B3LYP-D4/C-PCM run on the second transition state in the aqueous cleavage of the Si-C bond of SiF3-CH2Cl (a cluster model of a low-k film, as made or after a plasma) by acid hydrolysis with H3O⁺, 3 further explicit waters, etchant at 1 mol/L, associative path; at this point: Si-O forms, Si-C breaks and H transfer finished: interatomic distance r(Si-C) for the bond to the departing group = 2.122 Å, magnitude of the imaginary vibrational frequency = 1244 cm-1, silicon–oxygen separation along the forming bond = 3.093 Å, forming bond–leaving group bond angle = 56 °
HSE06 on r2SCAN geometries run on non-crystalline In-Zn oxide of metal composition In:Zn = 1:1, H on metal at an O vacancy holding two H (charge 0) (remark: such values missed their lab check, which had only other elements; a learned potential made the glass; some sites aren't minima in HSE06; some sites include a lasting rearrangement of the glass) finished: absolute ²H quadrupole coupling constant C_Q, averaged over 14 sites = 0.059 MHz, smallest absolute ²H quadrupole coupling constant C_Q among 14 sites = 0.038 MHz, largest ²H NMR quadrupolar coupling magnitude C_Q in a set of 14 sites = 0.094 MHz, site-to-site variation in the absolute ²H quadrupole coupling constant C_Q (1σ, 14 sites) = 0.015 MHz, mean ²H abs(C_Q), 5 sites bonded to 2 In = 0.065 MHz, mean ²H abs(C_Q), 3 sites bonded to 3 In = 0.050 MHz
r2SCAN+rVV10//rev-vdW-DF2 run on reaction HCOOH* → HCO* + OH* on Rh(211) precovered with 1.7 (MeCp) per nm², in-plane cell area 1.78 nm² (remark: the same calculation in rev-vdW-DF2 missed its lab check on clean surfaces' barriers; the layer has a lower arrangement that the search missed; the slab's lower magnetic state isn't used) finished: reaction barrier measured from the adsorbed reactant = 0.54 eV
RPBE//r2SCAN+rVV10 run on Ge(111), with one H on each top Ge atom, after adsorbing 2.4 O per nm², removal of one surface atom as GeO(g), 1.25 nm² cell (remark: not checked against measurements; an upper bound) finished: minimum removal energy over the sites sampled, any ligands coming from the surface = 2.92 eV
r2SCAN+rVV10 run on unpassivated Si(100) with a p(2×2) buckled-dimer reconstruction, reaction Zr(NEtMe)4 → Zr(NEtMe)3* + NEtMe* (dissociative adsorption), in-plane supercell area of 1.18 nm² (remark: crowded by its periodic images; the saddle covers only a later part of the step) finished: outward dipole change Δμ per cell (TS − initial surface) = 0.82 e Å, Hirshfeld charge on the reacting Zr atom in the transition state = 0.86 e, Hirshfeld charge on the reacting N atom in the transition state = -0.17 e
r²SCAN run on tetragonal TiSrO3 [I4/mcm, No. 140], Ir_Ti, spin-polarized, total moment 2 μB at charge state +1 and 1 μB at charge state 0 (remark: depends on the cell's size; may include a distortion of the host itself; this method missed its lab check) finished: (+1/0) level relative to the valence band maximum = 1.12 eV, (+1/0) level's depth below the conduction band minimum = 1.18 eV
r²SCAN run on non-crystalline Ga-Zn oxide of metal composition Ga:Zn = 1:1, Zn atom (bonded to 4 O; 3.96 Å from the defect) at interstitial H (charge -1; as H on metal; nearest metals Ga at 1.6 Å, Zn at 2.2 Å, Ga at 2.5 Å, Zn at 2.9 Å and Zn at 3.0 Å) (remark: not checked against measurements; a learned potential made the glass; usually not the lowest form at this charge; without the cell's charged background, about 0.2 eV higher per unit of positive charge; with the core hole its sign may differ) finished: initial-state Zn 1s core-level shift (CLS) from the mean Zn binding energy in the defect-free film = -0.79 eV, initial-state ΔBE(Zn 1s) vs. the same atom without the defect = -0.18 eV
HSE06 on r2SCAN geometries run on SiGe (F-43m) with O on 6.25% of the Ge sites (1.5×10²¹ cm⁻³), ordered alloy, periodic array of neutral dopants, at the undoped r2SCAN lattice, site symmetry mm2, no spin-orbit coupling (remark: not checked against measurements) finished: calculated intrinsic band gap of the host material = 1.091 eV
r2SCAN on HSE06 geometries run on c-boron nitride, Zn substituting for B, charge +1, spin 1, about C3v symmetry, nucleus: N with 3 B at 1.52 to 1.54 Å and 1 Zn at 1.83 Å, with the most spin, mean of 3 alike finished: ¹⁴N NQCC = 0.36 MHz, net spin within the atom's Voronoi cell = 0.232 electrons
transition-state theory on RPBE//r2SCAN+rVV10 run on otherwise clean InSb(110), reaction Cl* + H* → HCl(g) (recombinative desorption) at two top atoms that face each other across a trough (In-Cl and Sb-H), 1.80 nm² cell (remark: r2SCAN+rVV10 missed its lab check on barriers) finished: log10 k (k in s⁻¹) at 300 °C = 9.5, log10 k (k in s⁻¹) at 400 °C = 9.9, log10 k (k in s⁻¹) at 500 °C = 10.3
optB88-vdW//rev-vdW-DF2 run on *Si3H8 + *Br → *SiH3SiH2SiH2 + *HBr on tetragonal MoSi2(112), Si-terminated, with 6.5 Br/nm² preadsorbed, in-plane cell area 1.24 nm² (remark: the same calculation in rev-vdW-DF2 missed its lab check on clean surfaces' barriers; the surface itself rearranges; the layer has a lower arrangement that the search missed; the barrier may be too high, as the path starts above the reactants' lowest state; the layer rearranges into a higher form than its reference, and a lower one may exist) finished: activation energy Ea (reference: reactants adsorbed separately) = 2.56 eV
PBEsol ΔSCF on r2SCAN+rVV10 geometries run on clean Pd(111), N atom (bonded to 2 H and C) of intact adsorbed aniline, surface coverage 0.95 nm⁻² (remark: not checked against measurements) finished: core-level N 1s binding-energy shift (relative to N bonded to 2 H and C in gaseous aniline, after adding the adsorbate-free surface's work function) = -0.89 eV
binary-encounter-Bethe (BEB) theory on G0W0 levels//ωB97X-D3(BJ) run on gaseous SnCl2(OtBu), name: (tert-butoxo)dichlorotin (remark: not checked against measurements) finished: σ_ion (total, electron impact, 10 eV) = 0.0650 Å², σ_ion (total, electron impact, 12 eV) = 0.517 Å², σ_ion (total, electron impact, 15 eV) = 3.16 Å², σ_ion (total, electron impact, 20 eV) = 8.76 Å², σ_ion (total, electron impact, 30 eV) = 16.5 Å², σ_ion (total, electron impact, 50 eV) = 22.6 Å²
PBEsol on r2SCAN geometries run on amorphous Ta4N with one Ta atom replaced by V, average over sites (remark: not checked against measurements; a learned potential made the glass; sites were chosen for an easy hop of the host's atom) finished: binding energy of the solute–V_Ta pair at neighbouring sites (positive = bound) = -0.27 eV, Em into a neighbouring V_Ta = 0.88 eV, difference in vacancy-mediated diffusion activation energy from Ta self-diffusion, taken as barrier difference less vacancy binding energy = 0.41 eV
B3LYP-D4/C-PCM run on the intermediate in the aqueous oxidation of the Si-H bond of SiH2(GeH3)-H (a cluster model of SiGe) by H2O2 with HF, 3 further explicit waters, etchant at 1 mol/L, its parts already together, multistep oxidation; at this point: adduct finished: interatomic distance r(Si-H) for the bond to the departing group = 1.493 Å, length of the new Si-O bond = 2.013 Å, angle between the newly bound group and the leaving group at the reaction center = 78 °
HSE06 on r2SCAN+rVV10 geometries run on 2H-stacked MoS2 (P63/mmc) in which hafnium substitutes for 4.17% of the molybdenum atoms (impurity density 7.7×10²⁰ cm⁻³), layered crystal in bulk form, neutral dopant superlattice, r2SCAN+rVV10 cell parameters of the undoped host, SOC excluded (remark: not checked against measurements) finished: energy of the lowest split conduction-band-edge level in the doped crystal relative to the undoped edge = -0.032 eV, unfolding weight of the lowest-energy CBM sublevel = 25 %, dopant-induced shift of the second-lowest CBM sublevel = 0.067 eV, spectral weight carried by the second-lowest level arising from the conduction-band-edge splitting = 69 %
HSE06 run on N interstitial near the SiO2/Si3N4 interface, 1.1 Å into amorphous SiO2 from interface 2, bonded to 1 N + 1 Si at charge +1 and to 3 Si at charge -3 (remark: one site in one model; a metastable level; this method missed its lab check) finished: (0/-1) charge transition level above the VBM of amorphous Si3N4 = 0.52 eV, thermodynamic transition level (0/-1), energy below the conduction band minimum of amorphous Si3N4 = 3.93 eV, (0/-1) charge transition level above the VBM of amorphous SiO2 = 2.85 eV, thermodynamic transition level (0/-1), energy below the conduction band minimum of amorphous SiO2 = 4.62 eV
DD-PBE0 on HSE06 geometries run on quartz (SiO2) [P3221, No. 154], S_O–Zr_Si center, defect charge +3, electron spin 1/2, point symmetry ~C1 finished: total spin population on the O atoms = 0.25 electrons, total spin population on the S atoms = 0.75 electrons, total spin population on the Si atoms = 0.00 electrons, total spin population on the Zr atoms = 0.00 electrons
ωB97M-V/SMD//B3LYP-D4 run on first intermediate in the aqueous oxidation of the Si-Si bond of SiHF2-SiH3 (a cluster model of silicon) by ClO⁻, 3 further explicit waters, etchant at 1 mol/L, multistep oxidation; at this point: adduct finished: Wiberg bond index of the Si–Si bond to the leaving group = 0.92, IAO partial charge of the central Si = 1.31 e, IAO atomic charge on the departing Si atom = 0.30 e, Wiberg bond order (WBO) of the new silicon–oxygen bond = 0.43
optB88-vdW//rev-vdW-DF2 run on the reaction Ru(dmpd)2* → Ru(CH3C(CH)CHC(CH2)CH3)(dmpd)* + H* on Ru(0001), dmpd: 2,4-dimethylpentadienyl (remark: this method puts whole depositions too far uphill) finished: energy of reaction with all species adsorbed separately = -2.74 eV
r2SCAN on HSE06 geometries run on beta-Si3N4 [P63/m, No. 176], Mg_Si–P_Si center, defect charge 0, electron spin 1/2, point symmetry ~C1 finished: total spin population on the Mg atoms = 0.00 electrons, total spin population on the N atoms = 1.00 electrons, total spin population on the P atoms = 0.00 electrons, total spin population on the Si atoms = 0.00 electrons
rev-vdW-DF2 run on the reaction ScBr3* → ScBr2* + Br* on Al/Sc-terminated Al3Sc(111) precovered with 8.6 CH3 per nm², 1.16 nm² cell (remark: this method missed its lab check on clean surfaces' barriers; the layer rearranges into a higher form than its reference, and a lower one may exist; the barrier may be too high, as the path starts above the reactants' lowest state; the saddle has no imaginary mode on a rigid slab) finished: reaction barrier measured from the adsorbed reactant = 1.79 eV
r2SCAN on HSE06 geometries run on 4H-SiC, F at the C position paired with vanadium at the Si position, 4H polytype, charge 0, spin 1, on the hexagonal site of Si and the quasi-cubic site of C, about Cs symmetry, nucleus: V with 1 F at 1.95 Å and 3 C at 1.99 to 2.01 Å, part of the defect and with the most spin (remark: not checked against measurements) finished: eQV_zz/h (⁵¹V) = -5.08 MHz
binary-encounter-Bethe (BEB) theory on G0W0 levels//ωB97X-D3(BJ) run on gaseous TeH(hmds), name: (bis(trimethylsilyl)amido)hydridotellurium (remark: not checked against measurements) finished: k_ion (Maxwellian electrons, kBT = 2 eV) = 1.4e-15 m³/s, k_ion (Maxwellian electrons, kBT = 3 eV) = 9.4e-15 m³/s, k_ion (Maxwellian electrons, kBT = 5 eV) = 5.5e-14 m³/s, k_ion (Maxwellian electrons, kBT = 10 eV) = 2.6e-13 m³/s